Calculated properties

According to DFT-r2SCAN, ordered Hf1.5Zr0.5Pd (P4mm, tetragonal) has a density of states within about 0.2 eV of the Fermi level of 0.634 states/eV per atom, a Drude plasma energy (mean over directions) of 4.431 eV, a Drude plasma energy (in the basal plane) of 4.676 eV, a Drude plasma energy (along c) of 3.896 eV, a resistivity times mean free path, ρλ (mean over directions) of 13.02 10⁻¹⁶ Ω m² and a resistivity times mean free path, ρλ (in the basal plane) of 12.06 10⁻¹⁶ Ω m².
According to DFT-HSE06, BaPt4Cd (F-43m) (+2% biaxial strain in the (001) plane) has a density of states within about 0.2 eV of the Fermi level of 0.480 states/eV per atom, an energy relative to the unstrained cell of 7.646 meV/atom and a mean in-plane stress, positive in tension of 3.115 GPa.
According to DFT (LDA), Pt5Pd (Cmmm, orthorhombic) (+3% shear strain between [001] and [100]) has a density of states within about 0.2 eV of the Fermi level of 1.798 states/eV per atom.
According to LDA (VWN), hcp titanium (+1.2% biaxial strain in the (10-10) plane) has a density of states within about 0.2 eV of the Fermi level of 1.246 states/eV per atom and a mean Fermi velocity of 2.528 10⁵ m/s.
According to DFT-PBEsol, V5Mo (P4/mmm, tetragonal) has a density of states within about 0.2 eV of the Fermi level of 1.426 states/eV per atom.
According to r²SCAN+rVV10, TaMoS3Te (P3m1, trigonal) (-2% biaxial strain in the (0001) plane) (remark: doubtful: a missing or small moment may come from starting with too little spin, or none) has a density of states within about 0.2 eV of the Fermi level of 0.824 states/eV per atom and a largest spin moment on one atom of 0.000 μB.
According to HISS, Mg2AlSi (Amm2, orthorhombic) (on the lattice of Mg2GaSi) has a density of states within about 0.2 eV of the Fermi level of 0.175 states/eV per atom and a mean Fermi velocity of 10.06 10⁵ m/s.
At the WC level, MgZrNi2 (P4/mmm, tetragonal) shows a density of states within about 0.2 eV of the Fermi level of 0.666 states/eV per atom and a mean Fermi velocity of 4.635 10⁵ m/s.
At the WC level, NbCuNi6 (Cmmm, orthorhombic) (at 4 GPa) shows a density of states within about 0.2 eV of the Fermi level of 1.053 states/eV per atom.
At the HSE06+D3(BJ) level, Pt3SeS3Te2 (P3m1, trigonal) shows a density of states within about 0.2 eV of the Fermi level of 0.265 states/eV per atom.
At the DFT (LDA) level, SrYPt2Zn2 (P-3m1) (remark: doubtful) shows a density of states within about 0.2 eV of the Fermi level of 0.543 states/eV per atom.
At the DFT-HSE06 level, PdGe (P213) (on the lattice of NiGe) (remark: doubtful: the average over energy may be far from the value at the Fermi level itself, and can even change the other way) shows a density of states within about 0.2 eV of the Fermi level of 0.179 states/eV per atom.
At the DFT (LDA) level, CaLaN4 (C2, monoclinic) (on the lattice of SrLaN4) shows a density of states within about 0.2 eV of the Fermi level of 0.517 states/eV per atom.
According to DFT-PBEsol, PtZn2Al (Pmmn, orthorhombic) has a density of states within about 0.2 eV of the Fermi level of 0.273 states/eV per atom, a shear modulus (Hill average) of 46.03 GPa, a Young's modulus (Hill average) of 124.9 GPa, a Poisson's ratio (Hill average) of 0.357, a longitudinal speed of sound in a polycrystal of 4.456 km/s and a transverse speed of sound in a polycrystal of 2.104 km/s.
At the HISS+SOC level, ordered Sr1.5Ca0.5Mg (P4/mmm, tetragonal) shows a density of states within about 0.2 eV of the Fermi level of 0.854 states/eV per atom.
At the DFT-HSE06 level, V3Cu (Cmmm, orthorhombic) shows a density of states within about 0.2 eV of the Fermi level of 0.664 states/eV per atom and a mean Fermi velocity of 4.111 10⁵ m/s.